Simulation summary

[r²SCAN+rVV10 with HSE06 band edges] MgZnSe2 [P-4m2], K on Zn's site, an ordered alloy, with the pure elements as reservoirs (remark: not converged with the cell's size; not checked against measurements): formation energy (EF = Eg/2) = 0.81 eV, lowest-formation-energy charge state at midgap = -1 e
[RPBE//rev-vdW-DF2] dissociation of SiI3N(C(CH3)(NCH3))(CH3)* into SiI2N(C(CH3)(NCH3))(CH3)* and I* on Co/Si-terminated CoSi2(110) (remark: a lower, chelated state may have been missed; the saddle has no imaginary mode on a rigid slab; DFT didn't follow the whole path; the reactant is unbound in this method, so this means little): barrier height from the adsorbed reactant to the transition state = 0.08 eV
[PBEsol on HSE06 geometries] α-quartz silica [P3221], Hf-B pair (Hf_Si–B_Si), charge state 0, total spin 1/2, approximate point group C1: total spin-up minus spin-down population of the B atoms = -0.01 electrons, total spin-up minus spin-down population of the Hf atoms = 0.01 electrons, total spin-up minus spin-down population of the O atoms = 1.00 electrons, total spin-up minus spin-down population of the Si atoms = 0.00 electrons
[DFT-PBEsol] NaTaO3 perovskite, (110) film at +2% biaxial strain, space group Pna21, pseudocubic axes a ≤ b (remark: not checked against measurements; functionals disagree on how polar it is; the cell is polar, so this may be a frozen ferroelectric's response; the soft mode is very sensitive to the pseudopotentials): ionic polarisation (point-charge model, formal valences) = 11.0 μC/cm2
[r²SCAN + T-matrix and Boltzmann transport] indium gallium zinc oxide (ZnInGaO4) [R3m], Fe-on-In substitution, ordered structure, charge state +1, 4 unpaired electrons, free-carrier scattering neglected, defect concentration 1 × 10²⁰ cm⁻³ (remark: this method missed its lab check on dopants that give free carriers; the defect's scattering is probably a little low; leaves out scattering by the defect's spin or reorientation; the change in the bonds probably reaches beyond the atoms calculated; the real, disordered material conducts heat much less well): 300 K lattice thermal conductivity k⊥c = 22.3 W m-1 K-1, c-axis lattice thermal conductivity κL at room temperature = 15.1 W m-1 K-1
[HSE06 on r²SCAN+rVV10 geometries] perovskite BaTiO3:Ca,Hf (4 Ca_Ba + 4 Hf_Ti per 8 f.u.), single quasirandom configuration, fully relaxed at zero pressure (remark: not checked against measurements; the perovskite cell's tilts and polarity may come from its cation order): formation energy relative to 0.5 perovskite BaTiO3 + 0.5 perovskite CaHfO3 = 169.8 meV per formula unit
[HSE06 ΔSCF on r²SCAN geometries] amorphous oxide of In and Ga in the atomic ratio 1:5, metal atom (of those within 4 Å) whose 1s level changes most at interstitial H (charge +1) (remark: not checked against measurements; a learned potential made the glass; without the cell's charged background, about 0.2 eV higher per unit of positive charge; some sites include a lasting rearrangement of the glass): ΔEB(Ga 2p) relative to the Ga average in the defect-free film (mean of 24 sites where the atom is Ga) = 0.17 eV, min. ΔBE(Ga 2p) (24 Ga sites, vs. mean Ga BE of the defect-free film) = -0.32 eV, Eb(Ga 2p, highest of 24 Ga sites) − Eb(Ga 2p, defect-free film mean) = 0.89 eV, mean shift in Ga 2p core-electron binding energy (ΔCEBE) across the 16 sites whose first coordination shell is 4 O, measured from the Ga average in the defect-free film = 0.19 eV, mean shift in Ga 2p core-electron binding energy (ΔCEBE) across the 6 sites whose first coordination shell is 5 O, measured from the Ga average in the defect-free film = 0.16 eV, ΔEB(In 3d) relative to the In average in the defect-free film (mean of 8 sites where the atom is In) = -0.05 eV
[r²SCAN with a full core hole] amorphous In-Ga-Zn-O (In:Ga:Zn = 1:2:1), O atom (of a hydroxyl; neighbours Ga at 1.87 Å (which has 4 O), Zn at 2.10 Å (5 O); H at 0.985 Å; 0.98 Å from the defect) at interstitial H (charge +1; as a hydroxyl; nearest metals Ga at 2.4 Å, Ga at 2.8 Å, Ga at 2.8 Å, Zn at 2.8 Å and Ga at 2.9 Å) (remark: such values missed their lab check; a learned potential made the glass; includes a lasting rearrangement of the glass): O K-edge absorption onset shift relative to the same atom without the defect = 1.87 eV, O K-edge XANES centroid shift (same atom, with defect minus without) = 0.59 eV
[r²SCAN+rVV10 on rescaled rev-vdW-DF2 geometries] Rh in place of one Si atom 0.6 Å below the Si-terminated hexagonal MoSi2(10-11) surface (remark: the same calculation in rev-vdW-DF2 missed its lab check on pure metals): substitution energy of Rh for Si relative to bulk Rh and bulk Si = 0.71 eV, energy of segregation from the corresponding site 4.5 Å deep to this site (negative if favorable) = -0.85 eV
[r²SCAN+rVV10] rearranged form of hydroxylated tetragonal SrTiO3(001), SrO-ended, with OH that bridge two Sr and lattice OH, after replacing 6.6 OH per nm² by Cl, reaction OH(surface) + HCl(g) → Cl(surface) + H2O(g), 1.21 nm² cell (remark: not checked against measurements; a rebuilt layer, which a real surface needn't reach): avg. reaction energy, zero to current coverage = -0.70 eV, mean differential reaction energy over the coverage step from 5.0 per nm² to this coverage = -0.45 eV
[DFT-HSE06] monoclinic ZrO2 [P21/c], Sc on Zr's site next to interstitial H, in its lowest form at each charge (remark: the pair may not be bound; not checked against measurements): V_rel (q = -2, EF = VBM) = 3.2 Å3, trace of the relaxation volume tensor for q = -2, EF at the CBM = 4.3 Å3, biaxial strain coefficient of the formation energy ((001) plane, tensile strain positive) in charge state -2, Fermi energy at the valence-band maximum = -144 meV/%, ∂E_form/∂ε for [100] uniaxial loading with free lateral relaxation, tensile strain positive, charge -2, Fermi energy at the VBM = -117 meV/%
[DFT-PBEsol] 8-formula-unit perovskite CaTiO3 cell containing 1 Mg and 1 W in place of Ti atoms, most stable configuration found, fully relaxed, P1 symmetry, pseudocubic a ≤ b ≤ c (remark: not checked against measurements): a-axis lattice constant = 3.810 Å, b = 3.824 Å, c-axis length = 3.830 Å, cell volume divided by the number of formula units = 55.80 Å3, avg. ∠M–X–M (X = anion linking MX₆ octahedra) = 152.8 °, greatest deviation of any interaxial angle from 90° = 1.3 °
[DD-PBE0 on HSE06 geometries] w-aluminum nitride, Ru-on-Al substitution, charge -2, spin 3/2, about C3v symmetry, nucleus: N with 4 Al at 1.88 to 1.90 Å, 3.35 Å from the atom with the most spin: ¹⁴N isotropic hyperfine coupling constant = 1.40 MHz, dipolar hyperfine coupling T of ¹⁴N (A∥ = A_iso + 2T) = 0.27 MHz, ¹⁴N nuclear quadrupole coupling constant = -0.10 MHz, integrated spin magnetization in the atom's Voronoi volume = 0.015 electrons
[ωB97M-V/SMD//B3LYP-D4] the aqueous cleavage of the Ta-O bond of TaO(OH)2-OTaO(OH)2 (a cluster model of Ta2O5) by HF2⁻, 3 further explicit waters, etchant at 1 mol/L, a path on which the metal first binds the new group (remark: this method missed its lab check; includes the metal's uptake of water; the metal may hold too few waters; forms with a further bridge, which can be much lower, were left out): G(INT3) − G(separated reactants) at 25 °C with the bond intact and a new non-water group bound to the metal = -162.6 kJ mol⁻¹, ΔG(isolated reactants → TS4 with 2 H transfers) at 25 °C = -104.5 kJ mol⁻¹, ΔG(INT4) vs. separated reactants, bond intact and a new non-water ligand on the metal, 25 °C = -136.5 kJ mol⁻¹, ΔG of TS5 (Ta–O cleavage) vs. separated reactants at 25 °C = -93.8 kJ mol⁻¹, G_rel of the product complex (25 °C, reference: infinitely separated reactants) = -131.5 kJ mol⁻¹
[r²SCAN+rVV10] hydroxylated bixbyite In2O3(111) substrate with 3.4 × 10¹⁴ bridging OH groups/cm², C atom (in C9H21O3Ti; bonded to 3 H and C; one of 6 alike) of the adsorbed product of the step O-H* + Ti(OiPr)4 → O-Ti(OiPr)3* + iPrOH, surface coverage 0.56 nm⁻² (remark: the product may have lower forms): bond length d(C-H) = 1.09 Å, C-C bond distance = 1.52 Å, z coordinate relative to the highest non-hydrogen atom of the slab without adsorbate = 2.5 Å
[PBE0-D3(BJ)/SMD//B3LYP-D4] breaking of the Si–H bond in Si(OH)3-H by HF plus H3O⁺ in water, with 3 extra water molecules treated explicitly, 1 mol L⁻¹ preassembled etchant, via an associative pathway (remark: this method missed its lab check): free energy of the pre-reaction complex with respect to the isolated reactants at 25 °C = 20.7 kJ mol⁻¹, relative Gibbs energy of TS1 (Si-F bond forming and H transfer, 25 °C, separated reactants taken as zero) = 65.0 kJ mol⁻¹, free energy ΔG of the reaction intermediate referenced to infinitely separated reactants (adduct, 25 °C) = 46.4 kJ mol⁻¹, Gibbs free energy of TS2 (Si–H bond cleavage with H transfer) relative to the separated reactants at 25 °C = 69.8 kJ mol⁻¹, G_rel of the product complex (25 °C, reference: infinitely separated reactants) = -77.8 kJ mol⁻¹
[r²SCAN+rVV10] (0001) surface of titanium carrying 0.8 Br per nm² on the terrace, etch step *TiBr + *Br → TiBr2(g) (the Ti is an adatom, and takes Br from the terrace), 1.19 nm^2 surface supercell (remark: other bonds change too; r2SCAN+rVV10's magnetism here may be an artefact): titanium-bromine distance in the transition-state geometry, for the bond that forms = 3.43 Å, Ti–Br separation at the saddle point (shortest of 3 bonds broken in the reaction) = 2.69 Å, length of the longest of 3 scissile Ti-Br bonds in the transition-state geometry = 4.04 Å, lower bound on the magnitude of the transition-state imaginary frequency = 53 1/cm
[PBEsol with a finer k-mesh on r²SCAN+rVV10 geometries] short-circuited capacitor of tetragonal P4mm BaTiO3 (001) between a SrO-terminated SrRuO3(001) bottom electrode and a Pd(001) top electrode, film 17 cation planes thick, TiO2-terminated, cubic perovskite SrRuO3 and fcc Pd both strained to fit the film, abrupt interfaces and a single domain, polarized downward (remark: the same calculation in HSE06 missed its lab check; sensitive to spin; a band edge is near the Fermi level in r2SCAN+rVV10, so carriers may spill into the film): electron Schottky barrier height with polarization pointing away from the interface = 0.37 eV, electron Schottky barrier height with polarization pointing toward the interface = 0.01 eV, hole barrier height for polarization directed away from the interface = 1.45 eV, Schottky barrier for holes ΦBp (P toward the contact) = 1.81 eV
[LAK on r²SCAN geometries] amorphous In-Ga-Zn oxide (In:Ga:Zn = 3:1:1), Ga atom (bonded to 5 O; 3.28 Å from the defect) at an O vacancy holding one H (charge +1; as H on metal; the missing O was bonded to 3 In; nearest metals In at 2.0 Å, In at 2.1 Å, In at 2.3 Å, Zn at 2.8 Å and Ga at 3.3 Å) (remark: such values missed their lab check; a learned potential made the glass; includes a lasting rearrangement of the glass): NQCC C_Q for Ga-71 = -9.9 MHz
[RPBE + transition-state theory with a kT/h prefactor] a Si dangling bond (backed by two N and one O) near the interface of Si4O5N2 on Si(001), 1.9 Å into the amorphous Si4O5N2 from interface 1, total charge 0, reaction: Si-H + H2S → Si-SH + H2 (remark: one path at one site in one model; an end point may not be fully relaxed; the products have a lower arrangement; not checked against measurements): zero-point-corrected log10 of the reverse reaction rate in s⁻¹ at 125 °C = -11.5, zero-point-corrected log10 of the reverse reaction rate in s⁻¹ at 400 °C = -1.3
[r²SCAN+rVV10 on rev-vdW-DF2 geometries] 4H-SiC(0001), with one OH on each top Si atom, ordered monolayer of the aminosilane C11H19NSi (O-H* + R-SiMe2(NMe2) → O-SiMe2R* + HNMe2, R = benzyl), 2.44 molecules per nm², 1 per cell (remark: this kind of calculation missed its lab check; on the hexagonally stacked one of this polytype's two terraces; such changes were mostly too negative; the uncoated slab has two close forms, which differ in work function): ΔΦ (vacuum level shift, no band bending) = 0.22 eV
[r²SCAN on HSE06 geometries] ordered Hf0.5Zr0.5O2 [Pc], Sc-on-Hf substitution, polar orthorhombic phase, Hf and Zr in alternate (001) planes, charge +1, spin 1, about C1 symmetry, nucleus: Sc with 7 O at 2.08 to 2.25 Å, part of the defect, 2.15 Å from the atom with the most spin (remark: not checked against measurements; a lower, rearranged state exists; the sign means little, as η is near 1): e²qQ/h of ⁴⁵Sc = 12.0 MHz
[ωB97M-V//ωB97X-D3(BJ)] InHF2 + SiH4 → InH2F + SiH3F (gas-phase ligand exchange): transmission coefficient κ (Eckart tunneling, highest TS, 100 °C) = 1, transmission coefficient κ (Eckart tunneling, highest TS, 200 °C) = 1, transmission coefficient κ (Eckart tunneling, highest TS, 300 °C) = 1, transmission coefficient κ (Eckart tunneling, highest TS, 400 °C) = 1
[RPBE//rev-vdW-DF2] ScCp2Cl adsorbed on Al/Sc-terminated Al3Sc(111) precovered with 10.3 Sc per nm², cell cross-section 2.03 nm^2 (remark: the same calculation in rev-vdW-DF2 missed its lab check on clean surfaces; the program warned about an electronic state; an adsorbed state may be short-lived; it may split as it lands): Ead (negative = bound) = -1.32 eV
[ωB97X-D3(BJ)] gas-phase abstraction Rh(EtCp)(cod) + OH → Rh(cyclo[C(CHCH3)CHCHCHCH])(cod) + H2O, cod: 1,5-cyclooctadiene: Δ‡S at 298 K and 1 bar (doublet PES, referenced to separated reactants) = -144.4 J/(mol K), ZPE contribution to ΔH‡ relative to the separated reactants on the doublet surface = -4.9 kJ mol⁻¹
[rev-vdW-DF2//r²SCAN+rVV10] initially bare Ag(111), after adsorbing 3.5 Br per nm², reaction HBr(g) → Br(surface) + 1/2 H2(g), 0.86 nm² cell (remark: r2SCAN+rVV10 missed its lab check): avg. reaction energy, zero to current coverage = -1.18 eV
[DFT-r2SCAN] amorphous oxide of Ga and Zn in the atomic ratio 1:5, O atom (bonded to 1 Ga and 3 Zn; 2.97 Å from the defect) at an O vacancy (charge 0; the missing O was bonded to 1 Ga and 2 Zn; nearest metals Ga at 1.5 Å, Zn at 1.5 Å, Zn at 1.8 Å, Ga at 3.1 Å and Zn at 3.2 Å) (remark: such values missed their lab check; a learned potential made the glass): ¹⁷O C_Q = 2.96 MHz, quadrupolar asymmetry parameter ηQ = 0.73
[G0W0@ωB97X-D3(BJ)//ωB97X-D3(BJ)] gaseous YH2(OH), name: dihydrido(hydroxo)yttrium (remark: not checked against measurements): vertical ionization energy from occupied level 7 (counted from the HOMO, degenerate levels as one) = 33.6 eV
[DFT-r2SCAN] amorphous oxide of Ga and Zn in the atomic ratio 1:2, Ga atom (bonded to 4 O; 3.30 Å from the defect) at an O vacancy (charge 0; the missing O was bonded to 1 Ga and 3 Zn; nearest metals Zn at 1.7 Å, Zn at 1.8 Å, Zn at 1.9 Å, Ga at 3.0 Å and Zn at 3.2 Å) (remark: such values missed their lab check; a learned potential made the glass; includes a lasting rearrangement of the glass): NQCC C_Q for Ga-71 = -9.7 MHz, quadrupolar asymmetry parameter ηQ = 0.87
[r²SCAN with semicore states] amorphous oxide of In and Ga in the atomic ratio 1:2, O atom (bonded to 1 In and 2 Ga at 1.88 to 2.21 Å), defect-free quenched configuration #6 (remark: such values missed their lab check; a learned potential made the glass): ¹⁷O C_Q = 6.25 MHz
[r²SCAN with a full core hole] amorphous In-Ga-Zn-O (In:Ga:Zn = 4:1:1), O atom (neighbours In at 2.09 Å (which has 6 O), In at 2.10 Å (5 O), In at 2.11 Å (6 O)), defect-free, melt-quenched sample 5, broadened by 1 eV, energy scale aligned to the experimental peak of ZnO (remark: such values missed their lab check; a learned potential made the glass): photon energy at which the O K-edge absorption cross section first reaches 0.25 Mb = 531.39 eV, O K-edge absorption centroid position in the 528–548 eV window = 538.07 eV, O K-edge XAS peak position (1st of 2 peaks) = 533.1 eV, position of the 2nd of 2 oxygen K-edge absorption peaks = 537.8 eV
[DFT-HSE06] Al2O3 on the As-terminated (001) face of In0.5Ga0.5As, Al atom (bonded to 4 O at 1.72 to 1.84 Å; bonded to the added O; 1.0 Å into the amorphous Al2O3 from the interface) at an As dangling bond (backed by one Al, one Ga and one In) with O in place of the As (charge 0; 0.7 Å into the In0.5Ga0.5As from the interface) in a stack (remark: one small model of the interface; the alloy is an ordered stand-in): IAO partial charge on Al in the ground state = 1.34 e